Compound; Space group; Functional; Atomic volume [Å³/atom]
LaZnAl2Ge; Fmm2; HISS; 19.9
Ca6MgCd3In2; I4mm; HSE06; 29.1
Mg2CdO3; C2/c; GGA-PBEsol; 10.7
GaAl3SbAs3; Pmm2; r2SCAN+D4; 24.1